CrAlSi in P4/mmm by DFT (r2SCAN) => maximum atomic magnetic moment μ_max 2.18 μB, volume magnetization μ0M 0.00 T, modulus of the electron spin polarization P(EF) 66 %, ferromagnetic stabilization energy relative to the lowest competing magnetic order -16 meV per magnetic atom